Q: What does DFT (PBEsol) give for the band of the bend of CH bonded to two C (mixed with the rock of CH3 bonded to O; the 2nd highest in wavenumber of 8 such; 2 modes per cell) at the reacting site after the step O-H* + SiPh(OMe)3 → O-SiPh(OMe)2* + MeOH on OH-terminated α-cristobalite SiO2(101) with 4.9 single Si-OH groups per nm² (in-plane cell area of 1.6 nm²) (remark: not checked against measurements; another conformer than in r2SCAN+rVV10; the product may have lower forms)?
A: The infrared intensity per cell for polarization perpendicular to the surface is 7.0 km/mol.